According to ωB97X-D3(BJ), the pre-reaction complex of the gas-phase oxidative addition Rh(CH₂CHCH₂)(CO) + HF → RhH(CH₂CHCH₂)F(CO) (total electron spin 0) has a ΔS with respect to the free reactants at 298 K and 1 bar of -114.4 J/(mol K) and a net charge of the first reactant fragment from Hirshfeld population analysis of -0.12 e. At the ωB97X-D3(BJ) level, the reactant complex of the gas-phase oxidative addition Cu(hfac) + NH3 → CuH(hfac)(NH2) (singlet; hfac: hexafluoroacetylacetonate) shows a ΔS with respect to the free reactants at 298 K and 1 bar of -130.3 J/(mol K) and a net charge of the first reactant fragment from Hirshfeld population analysis of -0.22 e. According to ωB97X-D3(BJ), the reactant complex of the gas-phase abstraction Rh(Me-amd)(CO)2 + CH3 → Rh(CH3NC(CH3)NCH2)(CO)2 + CH4 (doublet; Me-amd: N,N'-dimethylacetamidinate) has a ΔS with respect to the free reactants at 298 K and 1 bar of -155.4 J/(mol K), a length of the additional Rh-C bond between the two reactants of 2.07 Å, a Mayer bond order of the extra rhodium–carbon bond connecting the two reactant fragments of 0.93, a net charge of the first reactant fragment from Hirshfeld population analysis of 0.16 e and an integrated spin density on the atoms of reactant 1 of 0.94. At the ωB97X-D3(BJ) level, the reactant complex of the gas-phase abstraction Cu(P(CH3)3)(acac) + OH → Cu(P(CH2)(CH3)2)(acac) + H2O (doublet; acac: acetylacetonate) shows a ΔS with respect to the free reactants at 298 K and 1 bar of -155.1 J/(mol K), a length of the additional Cu-O bond between the two reactants of 1.87 Å, a Mayer bond order of the extra copper–oxygen bond connecting the two reactant fragments of 0.84, a net charge of the first reactant fragment from Hirshfeld population analysis of 0.40 e and an integrated spin density on the atoms of reactant 1 of 0.86.